Computed values

| compound | space group | system | theory | remark | result |
|---|---|---|---|---|---|
| ZrHfTiO (zirconium hafnium titanium oxide) | Immm | - | vdW-DF2 | - | formation energy -1.5 eV per atom |
| intermetallic Zr<sub>4</sub>LiCu | Cmmm | - | AM05 | doubtful: it includes the strain energy of another functional's geometry | formation energy 0.0 eV per atom |
| ScSbO<sub>4</sub> | Cmmm | (010) biaxial strain, ε = -3% | MACE-MPA-0 (machine-learned potential) | - | volume 12 Å³ per atom |
| AuTi$_{3}$N | Pm$\bar{3}$m | - | PET-OMat-S (machine-learned potential) | - | bulk modulus 178 GPa |
| PdPt2TeS5 | Cm | - | r2SCAN+D3(BJ) | - | formation energy -0.4 eV per atom |
| intermetallic Sc<sub>2</sub>Rh<sub>2</sub>Zn | Immm | - | PBEsol | - | longitudinal speed of sound in a polycrystal 5.105 km/s; transverse speed of sound in a polycrystal 2.322 km/s; elastic Debye temperature 303.6 K |
| HfNbNiSi<sub>3</sub> (hafnium niobium nickel silicide) | Amm2 | - | MACE-MPA-0 (machine-learned potential) | - | lowest optical phonon at the zone centre (negative if imaginary) 103.9 cm⁻¹ |
| Al<sub>4</sub>CN<sub>2</sub>O | I-42m | - | r2SCAN | - | lowest optical phonon at the zone centre (negative if imaginary) 316.0 cm⁻¹; mean electronic relative permittivity 4.623; long-wavelength refractive index (mean over directions) 2.150; birefringence (extraordinary less ordinary index) -0.014 |
| MgZnSeS | I4<sub>1</sub>md | - | HSE06 | - | volume 18 Å³ per atom |
| intermetallic Mg<sub>2</sub>Zn<sub>3</sub>Al | R-3m | - | PBEsol | - | lowest optical phonon at the zone centre (negative if imaginary) 70.83 cm⁻¹; resistivity from phonons at 300 K (in the basal plane) 10.49 μΩ cm; resistivity from phonons at 300 K (along c) 9.846 μΩ cm; electron-phonon coupling constant λ 0.463; electrons' mean free path at 300 K 10.30 nm |
| Zr4P2Se3S | Pm | -2.25% uniaxial strain along [100], other dimensions held | r2SCAN | doubtful | density of states within about 0.2 eV of the Fermi level 0.323 states/eV per atom |
| Hf2MoSiC4 | P3m1 | +1.5% uniaxial strain along [1-100] | r2SCAN | - | density of states within about 0.2 eV of the Fermi level 0.277 states/eV per atom; energy relative to the unstrained cell 1.859 meV/atom; uniaxial stress, positive in tension 2.902 GPa |